Computed values

We ran HSE06@PBE on MgCdZnTe3 (space group P3m1) and found that its computed direct band gap is 1.858 eV. We ran PET-MAD-S 1.6 (machine-learned potential) on tetragonal HfTa2NbC4 (space group I4/mmm, no. 139) and found that its G_Hill is 159.2 GPa, its E_Hill is 395.8 GPa, its elastic tensor component C11 is 604.6 GPa, its elastic tensor component C12 is 85.64 GPa, its elastic tensor component C13 is 79.89 GPa and its elastic tensor component C33 is 613.3 GPa. When an atomically thin sheet of GeBiInSe4 is calculated with DFT-LDA (remark: doubtful), the electron affinity (EA) is 5.48 eV. We ran DFT-LDA on trigonal Pt2S3Se (space group P3m1, no. 156) and found that its mean atomic volume is 17.4 Å^3/atom. When trigonal NiCo5Pd2 (space group P3m1, no. 156) is calculated with EAM (force field), the mean atomic volume is 12.2 Å^3/atom. We ran GGA-PBEsol on tetragonal CdZn2S2Se (space group I-4m2, no. 119) and found that its frequency of the lowest Γ-point optical mode (negative values denote imaginary frequencies) is 59.31 cm^-1. We ran SevenNet-l3i5 (machine-learned potential) on hexagonal ZrNbN2 (space group P-6m2, no. 187) (-1.5% biaxial strain parallel to (0001)) and found that its mean atomic volume is 11.3 Å^3/atom. We ran MACE-MPA-0 (machine-learned potential) on trigonal Hf3Nb3C4 (space group P3m1, no. 156) (under 4 GPa) and found that its mean atomic volume is 14.0 Å^3/atom.